First-principles data

BeCu2PbSe4 (space group I-42m) by r2SCAN → V/N 22.3 Å^3/atom